Calculated properties

crystal; space group; theory; result
L10 AgAu; P4/mmm; DFT (r2SCAN); "resistivity rise at 300 K 0.34 % per K; resistivity at 77 K 0.56 μΩ cm; resistivity of 8nm wire along best of three axes at 300 K 11 μΩ cm; current weighted mean free path at 300 K 36 nm; Drude lifetime at 300 K 24 fs; electronic thermal conductivity by Wiedemann Franz at 300 K 270 W/(m K)"
inverse perovskite InTi3C; -; DFT (r2SCAN); "resistivity rise at 300 K 0.39 % per K; resistivity at 77 K 5.2 μΩ cm; resistivity of 8nm wire along best of three axes at 300 K 66 μΩ cm; current weighted mean free path at 300 K 4.0 nm; Drude lifetime at 300 K 14 fs; electronic thermal conductivity by Wiedemann Franz at 300 K 17 W/(m K)"
Al16Pd7Zr6; Fm-3m, No. 225; DFT (r2SCAN); "resistivity rise at 300 K 0.36 % per K; resistivity at 77 K 8.4 μΩ cm; current weighted mean free path at 300 K 8.8 nm; Drude lifetime at 300 K 14 fs; electronic thermal conductivity by Wiedemann Franz at 300 K 15 W/(m K); plasma energy 2.7 eV"
Sr3Al2Sn2; Immm; PBEsol with spin–orbit coupling; "resistivity rise at 300 K 0.35 % per K; resistivity at 77 K 11 μΩ cm; resistivity of 8nm wire along best of three axes at 300 K 57 μΩ cm; current weighted mean free path at 300 K 7.9 nm; Drude lifetime at 300 K 15 fs; electronic thermal conductivity by Wiedemann Franz at 300 K 12 W/(m K)"
SrNi2Al9; P6/mmm; DFT (r2SCAN); "resistivity rise at 300 K 0.38 % per K; resistivity at 77 K 2.6 μΩ cm; resistivity of 8nm wire along best of three axes at 300 K 29 μΩ cm; current weighted mean free path at 300 K 10 nm; Drude lifetime at 300 K 14 fs; electronic thermal conductivity by Wiedemann Franz at 300 K 36 W/(m K)"
MoTaC; P4/nmm, No. 129; PBEsol with spin–orbit coupling; "resistivity rise at 300 K 0.40 % per K; resistivity at 77 K 3.9 μΩ cm; resistivity of 8nm wire along best of three axes at 300 K 39 μΩ cm; current weighted mean free path at 300 K 3.6 nm; Drude lifetime at 300 K 5.0 fs; electronic thermal conductivity by Wiedemann Franz at 300 K 26 W/(m K)"
Rh6MgP4; P-6m2, No. 187; DFT (r2SCAN); "resistivity rise at 300 K 0.36 % per K; resistivity at 77 K 17 μΩ cm; resistivity of 8nm wire along best of three axes at 300 K 130 μΩ cm; current weighted mean free path at 300 K 2.6 nm; Drude lifetime at 300 K 7.4 fs; electronic thermal conductivity by Wiedemann Franz at 300 K 7.2 W/(m K)"
Ru2DySi2; I4/mmm, No. 139; DFT (r2SCAN); "resistivity rise at 300 K 0.38 % per K; resistivity at 77 K 2.2 μΩ cm; resistivity of 8nm wire along best of three axes at 300 K 22 μΩ cm; current weighted mean free path at 300 K 9.1 nm; Drude lifetime at 300 K 14 fs; electronic thermal conductivity by Wiedemann Franz at 300 K 48 W/(m K)"